[r2SCAN] hexagonal BaAl2O4 (space group P63): static permittivity = 10.8
[r2SCAN and r2SCAN+rVV10] strontium gallium aluminum telluride (SrGaAlTe4) (space group P4/nbm): highest polar longitudinal frequency = 352 cm-1
[r2SCAN] barium rhenium hydride (BaReH9) (space group Cmcm): mean on site force constant (Ba) = 61 N/m, mean on site force constant (Re) = 1044 N/m, mean on site force constant (H) = 104 N/m
[r2SCAN] barium magnesium platinum oxide (Ba3MgPt2O9) (space group P6_3/mmc): rms displacement at 298 K (Ba, c) = 0.095 Å, rms displacement at 298 K (Ba, perpendicular to c) = 0.084 Å, rms displacement at 298 K (Mg, c) = 0.075 Å, rms displacement at 298 K (Mg, perpendicular to c) = 0.075 Å, rms displacement at 298 K (Pt, c) = 0.064 Å, rms displacement at 298 K (Pt, perpendicular to c) = 0.062 Å
[r2SCAN+rVV10 and r2SCAN] HfS3 (space group P21/m): strongest Raman line = 531 cm-1, strongest Raman line percent of area = 61, strongest Raman line efficiency = 5400 ×10⁻⁹ per cm per sr, total Raman efficiency = 8800 ×10⁻⁹ per cm per sr, mean electronic permittivity = 6.80
[r2SCAN] calcium zinc oxide (Ca3ZnO4) (space group Pmn2_1) (remark: signs depend on the cell's orientation): Pockels coefficient (r33) = -3.26 pm/V, Pockels coefficient (r13) = -0.31 pm/V, Pockels coefficient (r23) = -0.27 pm/V, Pockels coefficient (r42) = -0.07 pm/V, Pockels coefficient (r51) = -0.05 pm/V
[r2SCAN + spin-orbit coupling] Ag3AsO4 (space group R3c) (remark: The undoped crystal's own electrons and holes change the coefficient by 10 μV/K or more up to 10¹⁸ per cm³ at 300 K, up to 10²⁰ at 600 K and up to 10²⁰ at 900 K, and the second set's often at heavier doping and lower temperature too. Those values, of which some even have their sign reversed, hang on the gap, and on giving electrons and holes the same relaxation time. r2SCAN usually makes a gap too narrow. HSE06 gives these bands a gap of 1.40 eV): undoped conductivity over relaxation time (300 K) = 0.0029 ×10¹⁸ per Ω m s, undoped conductivity over relaxation time (600 K) = 0.30 ×10¹⁸ per Ω m s, undoped conductivity over relaxation time (900 K) = 1.7 ×10¹⁸ per Ω m s
[HSE06 + spin-orbit coupling] silver aluminum selenide (AgAl5Se8) (space group P-42m), electrons: Seebeck coefficient at 600 K (doping 1e+18 per cm³) = -472 μV/K, Seebeck coefficient at 600 K (doping 1e+19 per cm³) = -289 μV/K, Seebeck coefficient at 600 K (doping 1e+20 per cm³) = -159 μV/K, Seebeck coefficient at 600 K (doping 1e+21 per cm³) = -75 μV/K